Relaxed structures from a DFT study of randomly placed Nb atoms on Mo sites in Mo (Im-3m); 25.0 per 100 lattice sites

They can include metastable forms, forms that only their symmetry keeps from distorting, and reference structures, such as a clean host or a free molecule. Many lattices were held, and may come from another functional. Learned potentials proposed many of the starting structures, and made any amorphous part.

A periodic cell (150 Mo and 50 Nb atoms), relaxed in PBEsol with the lattice free:
200
Lattice="-3.1541 -6.3198 -12.6399 3.1555 -12.6424 6.3212 -14.2259 -1.5826 4.7495" pbc="T T T"
Nb -4.743 -7.889 -11.092
Mo -6.319 -9.51 -9.461
Nb -3.168 -9.53 -9.48
Mo -6.323 -6.307 -9.479
Mo -3.177 -6.277 -9.483
Mo -4.743 -4.74 -7.972
Mo -1.606 -14.232 -7.913
Mo -7.915 -11.084 -7.912
Mo -4.754 -11.107 -7.917
Mo -1.594 -11.082 -7.906
Mo -14.195 -7.912 -7.887
Nb -11.062 -7.919 -7.893
Mo -7.929 -7.919 -7.91
Mo -4.745 -7.919 -7.928
Mo -9.49 -12.614 -6.363
Mo -6.32 -12.625 -6.366
Mo -3.155 -12.643 -6.358
Mo -0.003 -18.945 -6.325
Mo -6.324 -15.803 -6.333
Mo -3.136 -15.805 -6.33
Mo -12.658 -12.624 -6.328
Nb -15.785 -9.469 -6.324
Mo -12.641 -9.498 -6.318
Mo -9.481 -9.486 -6.301
Nb -6.345 -9.509 -6.323
Mo -3.165 -9.513 -6.324
Mo -12.654 -6.325 -6.319
Mo -9.49 -6.323 -6.306
Nb -6.361 -6.343 -6.336
Nb -3.152 -6.309 -6.323
Mo -1.574 -17.376 -4.756
Mo -1.574 -14.256 -4.766
Nb -11.084 -14.203 -4.757
Nb -7.88 -14.219 -4.778
Nb -4.74 -14.244 -4.777
Mo -14.205 -11.089 -4.751
Mo -11.064 -11.052 -4.767
Mo -4.743 -11.072 -4.763
Mo -1.58 -11.062 -4.77
Mo -14.222 -7.87 -4.763
Mo -11.039 -7.904 -4.765
Mo -7.876 -17.395 -4.749
Mo -4.73 -17.394 -4.737
Mo -14.257 -14.208 -4.72
Mo -7.913 -11.046 -4.744
Mo -7.933 -7.909 -4.7
Nb -4.749 -7.939 -4.7
Mo -1.568 -7.913 -4.742
Mo -7.95 -4.763 -4.727
Nb -4.744 -4.742 -4.697
Mo -1.546 -4.722 -4.714
Mo -9.498 -18.967 -3.156
Mo -6.31 -15.866 -3.163
Mo -3.126 -15.841 -3.184
Mo -0.003 -15.796 -3.175
Mo 0.025 -12.66 -3.179
Mo -12.664 -12.628 -3.156
Nb -9.509 -12.592 -3.154
Mo -6.337 -12.607 -3.178
Nb -3.127 -12.65 -3.202
Nb -15.777 -9.485 -3.152
Nb -12.64 -9.497 -3.174
Mo -9.469 -9.475 -3.167
Mo -3.154 -9.465 -3.171
Mo -15.797 -6.307 -3.185
Nb -12.663 -6.323 -3.183
Mo -9.455 -6.326 -3.183
Mo -6.31 -18.957 -3.133
Mo -12.672 -15.82 -3.149
Nb -9.497 -15.843 -3.149
Mo -6.358 -9.468 -3.149
Mo -6.345 -6.331 -3.097
Nb -3.139 -6.308 -3.105
Nb -6.313 -3.164 -3.14
Mo -3.144 -3.135 -3.139
Mo -11.081 -17.41 -1.561
Mo -7.882 -17.422 -1.58
Mo -4.764 -17.411 -1.609
Nb -4.769 -14.25 -1.596
Nb -14.243 -14.233 -1.58
Mo -11.119 -14.214 -1.555
Nb -7.887 -14.21 -1.562
Mo -1.542 -14.225 -1.614
Mo -14.221 -11.1 -1.56
Mo -11.067 -11.067 -1.562
Mo -7.916 -11.03 -1.564
Nb -4.789 -11.04 -1.589
Nb -1.546 -11.048 -1.58
Nb -11.01 -7.929 -1.567
Mo -7.885 -7.906 -1.561
Nb -11.014 -4.752 -1.583
Mo -7.867 -4.777 -1.556
Mo -14.273 -4.739 -1.573
Mo -1.56 -4.717 -1.551
Mo -1.586 -1.597 -1.581
Mo -14.239 -17.368 -1.548
Mo -14.238 -7.918 -1.547
Mo -4.767 -7.879 -1.543
Mo -1.568 -7.859 -1.55
Mo -4.72 -4.73 -1.514
Mo -12.65 -18.95 0.007
Mo -12.654 -15.815 0.021
Nb -9.51 -15.813 0.013
Mo -6.339 -15.839 0.025
Nb -3.168 -15.814 0
Nb 0.005 -15.779 -0.016
Mo -12.627 -12.659 0.007
Nb -3.138 -12.657 0.032
Mo 0.011 -12.654 0.001
Mo -9.515 -12.626 0.02
Mo -6.371 -12.638 0.045
Mo -12.644 -9.514 0
Mo -9.452 -9.508 0.002
Mo -0.007 -9.458 0.022
Mo -6.351 -9.448 0.009
Nb -3.157 -9.425 0.032
Nb -12.665 -6.32 0.035
Mo -9.419 -6.326 0.027
Mo -6.303 -6.333 0.038
Mo -3.165 -6.302 0.028
Mo -0.02 -6.303 0.032
Nb -9.473 -3.17 0.025
Mo -6.288 -3.211 0.008
Mo -3.145 -3.186 -0.015
Mo 0.014 -3.189 -0.025
Mo -11.112 -17.384 1.563
Mo -7.887 -17.39 1.557
Mo -11.089 -14.21 1.588
Mo -7.905 -14.193 1.583
Mo -4.781 -14.218 1.606
Mo -1.554 -14.19 1.614
Mo 1.574 -14.215 1.579
Nb -14.213 -11.064 1.567
Mo -11.056 -11.1 1.558
Mo -7.909 -11.069 1.575
Nb -4.777 -11.045 1.624
Mo -1.561 -11.042 1.622
Nb 1.568 -11.043 1.572
Mo -14.242 -7.896 1.616
Nb -11.041 -7.9 1.592
Mo -7.867 -7.898 1.573
Mo -4.743 -7.874 1.609
Mo -1.573 -7.874 1.607
Mo -14.246 -4.753 1.621
Mo -7.873 -4.77 1.613
Mo -4.736 -4.752 1.6
Mo -1.594 -4.761 1.568
Mo -11.044 -4.749 1.647
Nb -7.874 -1.581 1.602
Nb -4.728 -1.59 1.58
Nb -9.501 -15.783 3.144
Mo -6.323 -15.797 3.142
Mo -12.638 -15.793 3.156
Mo -12.614 -12.665 3.169
Mo -0.009 -12.65 3.165
Mo -9.481 -12.639 3.153
Mo -6.351 -12.631 3.172
Mo -3.154 -12.641 3.175
Nb -12.64 -9.479 3.21
Nb -9.462 -9.487 3.174
Mo -6.329 -9.465 3.171
Mo -3.169 -9.449 3.183
Mo -0.016 -9.45 3.17
Mo -12.65 -6.307 3.202
Mo -9.463 -6.304 3.19
Mo -6.315 -6.332 3.16
Mo -3.17 -6.324 3.154
Mo -0.021 -6.336 3.158
Mo -12.636 -3.18 3.19
Mo -9.5 -3.19 3.181
Mo -6.309 -3.211 3.185
Mo -11.088 -14.217 4.716
Mo -7.88 -14.183 4.713
Mo -11.068 -11.061 4.737
Mo -7.856 -11.051 4.73
Mo -7.873 -7.869 4.727
Mo -4.734 -7.896 4.725
Mo -1.588 -7.907 4.724
Mo -11.042 -4.744 4.746
Mo -7.9 -4.746 4.743
Nb -4.728 -14.196 4.754
Mo -1.557 -14.204 4.756
Nb -1.583 -11.052 4.758
Mo 1.563 -11.055 4.76
Mo -4.734 -11.043 4.757
Mo -11.082 -7.85 4.773
Nb -9.488 -15.798 6.332
Nb -9.474 -12.62 6.317
Mo -6.334 -12.617 6.318
Mo -3.159 -12.615 6.338
Mo 0.006 -12.635 6.309
Nb -9.506 -9.474 6.317
Mo -6.318 -9.497 6.292
Mo -12.641 -6.344 6.325
Mo -12.663 -9.477 6.354
Nb -11.099 -14.254 7.932
Mo -7.879 -14.223 7.937
Mo -7.88 -11.061 7.908
Mo -11.101 -11.033 7.945
Nb -9.484 -12.642 9.513

A periodic cell (150 Mo and 50 Nb atoms), relaxed in PBEsol with the lattice free:
200
Lattice="0.0053 -6.325 -12.644 -12.6417 -6.3155 3.1616 -6.3145 12.6261 -6.3075" pbc="T T T"
Nb -7.914 4.748 -17.362
Mo -15.778 0.015 -15.777
Mo -6.312 -0.034 -15.756
Mo -6.284 3.12 -15.778
Mo -12.664 3.162 -15.78
Mo -9.488 3.155 -15.783
Mo -6.32 6.341 -15.806
Mo -17.377 -1.565 -14.208
Nb -14.167 -1.584 -14.238
Mo -11.033 -1.603 -14.211
Mo -7.913 -1.612 -14.223
Mo -4.748 -1.599 -14.212
Mo -17.395 1.593 -14.213
Mo -14.227 1.574 -14.224
Nb -11.041 1.554 -14.226
Mo -7.887 1.557 -14.21
Mo -4.726 1.558 -14.19
Nb -7.901 4.717 -14.213
Nb -4.751 4.726 -14.175
Mo -11.055 4.75 -14.238
Mo -3.156 -3.19 -12.654
Mo -3.151 0.006 -12.653
Mo -9.501 6.33 -12.669
Mo -6.297 6.306 -12.651
Mo -15.787 -6.316 -12.61
Nb -12.613 -6.312 -12.632
Mo -9.488 -6.288 -12.648
Mo -6.297 -6.285 -12.644
Mo -0.025 -6.29 -12.632
Nb -15.774 -3.193 -12.61
Mo -12.597 -3.184 -12.633
Mo -9.463 -3.174 -12.645
Mo -6.329 -3.181 -12.649
Mo -9.448 -0.065 -12.634
Nb -15.796 0.016 -12.625
Mo -12.629 -0.035 -12.621
Nb -6.323 -0.016 -12.636
Mo -15.814 3.143 -12.638
Mo -9.45 3.122 -12.635
Mo -6.274 3.103 -12.608
Nb -12.683 3.165 -12.649
Mo -11.048 -7.906 -11.055
Nb -7.912 -7.878 -11.054
Mo -4.737 -7.88 -11.064
Mo -11.028 -4.752 -11.084
Mo -4.739 -4.753 -11.065
Mo -7.891 -4.741 -11.072
Mo -1.583 -4.747 -11.075
Mo -11.033 -1.609 -11.069
Mo -7.919 -1.626 -11.066
Nb -4.718 -1.622 -11.06
Nb -1.577 -1.602 -11.076
Nb -11.042 1.515 -11.065
Mo -17.397 1.58 -11.058
Mo -7.883 1.568 -11.057
Nb -7.863 4.731 -11.055
Nb -11.041 4.769 -11.065
Nb -7.901 7.865 -11.062
Mo -14.213 -7.909 -11.034
Mo -14.215 -4.763 -11.039
Mo -14.188 -1.584 -11.032
Mo -14.244 1.559 -11.038
Mo -4.702 1.589 -11.045
Mo -14.234 4.736 -11.046
Mo -4.711 4.713 -11.041
Mo -12.639 -9.473 -9.478
Mo -9.496 -9.461 -9.456
Mo -12.622 -6.317 -9.504
Mo -9.475 -6.308 -9.494
Mo -6.31 -6.303 -9.486
Mo -3.196 -6.301 -9.504
Nb -12.626 -3.177 -9.481
Mo -9.475 -3.178 -9.509
Mo -6.34 -3.193 -9.481
Mo -3.175 -3.202 -9.487
Mo -12.649 -0.052 -9.459
Mo -9.46 -0.055 -9.47
Mo -15.764 -0.018 -9.465
Nb -6.326 -0.011 -9.46
Mo -3.164 0.036 -9.466
Mo -15.8 3.143 -9.508
Nb -12.664 3.138 -9.462
Mo -6.274 3.127 -9.452
Mo -3.158 3.156 -9.481
Mo -12.639 6.323 -9.475
Mo -6.296 6.264 -9.456
Nb -6.327 9.481 -9.465
Mo -15.768 -3.183 -9.44
Nb -9.429 3.142 -9.42
Mo -9.475 6.317 -9.444
Mo -11.055 -7.929 -7.931
Mo -7.906 -7.901 -7.934
Mo -4.752 -4.755 -7.931
Mo -1.582 -4.759 -7.939
Mo -14.238 -4.732 -7.899
Mo -11.049 -4.747 -7.946
Mo -7.863 -4.748 -7.947
Mo -14.216 -1.58 -7.885
Mo -11.064 -1.571 -7.905
Mo -7.918 -1.602 -7.913
Mo -4.745 -1.603 -7.901
Nb -1.58 -1.583 -7.907
Nb -17.353 1.55 -7.928
Mo -14.221 1.544 -7.874
Mo -7.889 1.578 -7.861
Mo -4.718 1.587 -7.891
Mo -17.371 4.734 -7.921
Nb -14.212 4.723 -7.88
Mo -7.887 4.716 -7.873
Mo -4.73 4.692 -7.922
Nb -11.052 7.893 -7.902
Mo -7.93 7.873 -7.893
Nb -11.051 1.546 -7.846
Mo -11.045 4.758 -7.845
Nb -9.474 -6.347 -6.357
Mo -6.32 -6.303 -6.363
Nb -9.481 -3.132 -6.361
Mo -3.164 3.121 -6.351
Mo -12.62 -9.503 -6.338
Nb -12.626 -6.307 -6.34
Nb -3.204 -3.166 -6.346
Mo -12.666 -3.131 -6.332
Mo -6.319 -3.145 -6.343
Mo -15.748 -0.048 -6.332
Mo -12.634 -0.01 -6.298
Mo -9.477 -0.008 -6.293
Nb -6.33 -0.003 -6.307
Mo -3.189 0.017 -6.302
Mo -15.75 3.136 -6.32
Mo -12.613 3.14 -6.264
Mo -9.459 3.146 -6.261
Mo -6.329 3.127 -6.315
Nb -15.784 6.326 -6.317
Mo -12.636 6.285 -6.292
Mo -9.47 6.265 -6.306
Nb -6.326 6.282 -6.306
Mo -9.482 9.501 -6.333
Nb -6.306 9.477 -6.299
Mo -14.211 -1.576 -4.78
Nb -17.329 1.564 -4.764
Mo -11.057 -7.934 -4.737
Mo -14.25 -4.727 -4.74
Nb -11.063 -4.733 -4.71
Nb -7.874 -4.727 -4.739
Mo -4.758 -4.728 -4.749
Mo -7.906 -1.564 -4.721
Mo -4.755 -1.577 -4.718
Nb -1.589 -1.551 -4.737
Mo -11.058 -1.536 -4.741
Mo -14.165 1.58 -4.742
Mo -11.047 1.584 -4.714
Mo -7.917 1.588 -4.705
Mo -4.756 1.558 -4.728
Mo -1.59 1.556 -4.732
Mo -14.174 4.711 -4.718
Mo -11.046 4.71 -4.709
Mo -7.923 4.705 -4.711
Nb -4.763 4.699 -4.72
Nb -17.358 4.759 -4.719
Mo -14.225 7.889 -4.704
Nb -11.054 7.871 -4.716
Nb -7.922 7.882 -4.692
Mo -4.724 7.886 -4.691
Mo -12.613 -9.471 -3.202
Mo -9.49 -6.329 -3.15
Nb -12.639 -3.146 -3.158
Mo -9.491 -3.13 -3.152
Mo -6.323 -3.134 -3.183
Mo -3.193 -3.13 -3.159
Nb -15.766 -0.003 -3.176
Mo -12.603 0.021 -3.17
Mo -9.479 0.029 -3.162
Mo -6.314 0.014 -3.169
Mo -12.593 3.144 -3.155
Mo -12.633 6.289 -3.157
Mo -12.639 -6.298 -3.145
Mo -3.187 0.012 -3.136
Mo -9.471 3.146 -3.136
Mo -6.348 3.135 -3.141
Nb -3.177 3.126 -3.131
Mo -15.747 3.152 -3.133
Mo -9.466 6.255 -3.129
Mo -11.071 -4.728 -1.561
Mo -7.903 -4.735 -1.6
Nb -14.21 -1.581 -1.577
Mo -11.031 -1.567 -1.577
Nb -7.91 -1.552 -1.59
Mo -4.742 -1.556 -1.593
Mo -1.621 -1.546 -1.576
Mo -14.181 1.598 -1.582
Mo -11.024 1.594 -1.588
Mo -7.889 1.592 -1.57
Mo -4.75 1.563 -1.558
Mo -1.592 1.576 -1.562
Mo -12.669 -6.284 -0.005
Mo -12.654 -3.148 0.013
Mo -9.507 -3.15 -0.001
Nb -6.329 -3.147 0.003
Mo -3.183 0.026 -0.011
Nb -11.09 -4.708 1.605

A periodic cell (150 Mo and 50 Nb atoms), relaxed in PBEsol with the lattice free:
200
Lattice="0.0011 12.6391 6.3199 0.0052 6.3192 -12.6388 -15.8112 -0.0037 0.0046" pbc="T T T"
Mo -9.508 6.322 -12.614
Mo -6.341 6.287 -12.569
Mo -3.13 6.318 -12.605
Mo -14.181 7.925 -11.068
Mo -1.561 7.887 -11.068
Mo -11.066 7.898 -11.035
Mo -7.912 7.89 -11.016
Nb -4.774 7.858 -11.04
Nb -15.795 6.313 -9.509
Mo -12.635 6.349 -9.486
Mo -3.192 6.298 -9.466
Mo -9.453 6.351 -9.465
Mo -15.78 9.499 -9.501
Mo -12.625 9.487 -9.499
Mo -9.475 9.473 -9.468
Nb -3.152 9.474 -9.46
Mo -6.365 12.625 -9.474
Nb -3.183 12.618 -9.469
Mo -6.34 6.307 -9.433
Mo -6.365 9.469 -9.438
Mo -14.224 4.734 -7.873
Mo -4.756 4.739 -7.894
Nb -1.609 4.724 -7.88
Nb -11.059 4.774 -7.883
Mo -7.871 4.766 -7.888
Nb -14.184 7.893 -7.896
Mo -11.042 7.908 -7.888
Mo -7.906 7.906 -7.886
Mo -4.776 7.877 -7.875
Nb -1.594 7.878 -7.873
Mo -14.196 11.043 -7.92
Nb -11.033 11.048 -7.923
Mo -4.783 11.044 -7.865
Mo -7.906 11.055 -7.903
Mo -1.576 11.054 -7.864
Mo -14.185 14.232 -7.892
Mo -11.034 14.228 -7.937
Mo -7.913 14.198 -7.91
Mo -4.788 14.204 -7.868
Nb -1.575 14.215 -7.843
Mo -6.307 3.198 -6.353
Mo -12.635 15.808 -6.359
Mo -12.691 3.182 -6.287
Mo -9.443 3.183 -6.326
Mo -3.174 3.179 -6.303
Mo -0.004 3.173 -6.266
Mo -15.802 6.306 -6.277
Mo -12.637 6.34 -6.296
Mo -6.33 6.331 -6.311
Mo -3.208 6.319 -6.287
Mo -9.448 6.357 -6.313
Nb -15.805 9.495 -6.291
Mo -12.634 9.472 -6.297
Mo -9.471 9.469 -6.313
Mo -6.335 9.462 -6.321
Mo -3.169 9.469 -6.306
Nb -12.634 12.639 -6.341
Mo -9.462 12.638 -6.328
Mo -6.346 12.621 -6.35
Mo -3.16 12.618 -6.313
Mo 0.003 12.619 -6.325
Mo -15.791 15.807 -6.295
Mo -9.485 15.773 -6.337
Mo -6.341 15.761 -6.301
Mo -3.168 15.791 -6.273
Mo -7.902 4.773 -4.755
Mo -4.727 4.774 -4.764
Mo -7.898 7.89 -4.756
Mo -11.057 11.016 -4.772
Mo -7.872 11.046 -4.777
Mo -11.053 14.241 -4.784
Mo -7.869 14.214 -4.776
Nb -11.065 17.405 -4.751
Mo -14.23 4.724 -4.726
Nb -11.069 4.745 -4.734
Mo -1.589 4.733 -4.747
Mo -14.198 7.883 -4.727
Mo -11.064 7.88 -4.74
Mo -4.756 7.901 -4.747
Mo -1.605 7.9 -4.728
Mo -14.252 11.038 -4.73
Nb -4.736 11.052 -4.735
Mo -1.596 11.063 -4.723
Nb -14.258 14.241 -4.74
Nb -4.738 14.213 -4.727
Mo -1.59 14.208 -4.727
Mo -1.596 17.345 -4.723
Mo -14.202 17.372 -4.738
Mo -7.885 17.386 -4.732
Mo -4.745 17.361 -4.717
Nb -6.312 3.237 -3.17
Mo -3.12 3.196 -3.167
Nb -15.802 6.294 -3.16
Mo -6.324 6.344 -3.169
Mo -3.183 6.324 -3.186
Mo -9.463 6.357 -3.158
Mo -12.634 9.44 -3.15
Nb -9.484 9.472 -3.163
Mo -6.33 9.465 -3.158
Mo -3.166 9.479 -3.174
Mo 0.005 9.462 -3.18
Nb -12.62 12.594 -3.186
Nb -9.457 12.616 -3.178
Mo -6.331 12.642 -3.161
Mo -3.162 12.624 -3.15
Mo -0.034 12.608 -3.182
Mo -12.657 15.824 -3.173
Nb -9.43 15.791 -3.184
Mo -3.186 15.801 -3.152
Mo -0.014 15.82 -3.17
Mo -12.699 3.138 -3.127
Mo -9.486 3.178 -3.132
Mo 0.002 3.164 -3.145
Mo -12.664 6.331 -3.147
Mo -6.316 15.817 -3.147
Mo -14.212 1.594 -1.578
Mo -11.091 1.555 -1.567
Nb -7.918 1.554 -1.558
Nb -4.732 1.566 -1.576
Mo -1.551 1.589 -1.611
Mo -14.214 4.723 -1.564
Mo -1.554 4.729 -1.613
Nb -11.08 4.751 -1.583
Mo -7.912 4.768 -1.576
Mo -4.755 4.77 -1.61
Mo -14.203 7.889 -1.572
Mo -11.067 7.88 -1.563
Mo -7.91 7.877 -1.585
Mo -4.763 7.911 -1.626
Nb -1.583 7.927 -1.604
Nb -14.234 11.018 -1.569
Mo -7.873 11.047 -1.589
Mo -4.73 11.071 -1.602
Mo -1.599 11.059 -1.603
Nb -14.243 14.235 -1.565
Mo -7.851 14.237 -1.58
Mo -4.74 14.226 -1.586
Nb -1.605 14.227 -1.586
Mo -11.079 11.008 -1.545
Nb -11.081 14.243 -1.546
Mo -6.321 12.632 -0.053
Nb -15.782 0.017 0.008
Mo -12.654 0.01 -0.01
Mo -15.778 3.157 -0.008
Mo -12.663 3.153 0.015
Nb -9.509 3.162 0.049
Mo -6.361 3.192 0.012
Nb -3.106 3.168 -0.017
Mo -15.766 6.288 -0.009
Mo -12.64 6.324 0.01
Mo -9.482 6.329 0.014
Mo -6.36 6.345 -0.015
Nb -3.185 6.312 -0.036
Mo -12.625 9.44 0.019
Mo -15.782 9.485 -0.005
Mo -9.498 9.452 0.006
Nb -6.355 9.466 -0.021
Mo -3.182 9.5 -0.043
Mo -12.649 12.595 0.049
Nb -9.468 12.586 -0.005
Mo -3.156 12.641 -0.023
Nb -0.014 12.635 0.048
Nb -1.549 7.916 1.525
Mo -14.192 4.727 1.559
Mo -7.927 4.749 1.601
Nb -4.814 4.728 1.583
Mo -1.521 4.722 1.558
Mo -11.078 4.754 1.588
Mo -14.163 7.887 1.557
Mo -11.056 7.9 1.574
Mo -7.946 7.873 1.588
Mo -4.8 7.898 1.568
Mo -11.076 11.028 1.616
Mo -7.92 11.033 1.604
Mo -14.191 11.055 1.592
Nb -4.748 11.084 1.563
Mo -1.577 11.096 1.563
Mo -14.227 14.229 1.621
Nb -11.083 14.216 1.619
Nb -7.902 14.226 1.582
Nb -4.719 14.23 1.561
Mo -1.576 14.248 1.595
Mo -12.63 6.336 3.139
Mo -9.476 6.323 3.148
Mo -9.512 9.442 3.149
Mo -6.367 9.416 3.147
Nb -3.18 9.465 3.143
Mo -3.109 12.666 3.144
Nb -15.766 6.295 3.155
Nb -15.742 9.496 3.155
Mo -12.62 9.482 3.152
Mo -12.657 12.618 3.196
Mo -9.53 12.588 3.172
Mo -6.343 12.622 3.153
Mo -15.776 12.669 3.173
Mo -11.064 11.045 4.744
Mo -14.184 11.077 4.739
Nb -7.92 11.029 4.754
Nb -4.765 11.056 4.759
Nb -1.582 11.079 4.763
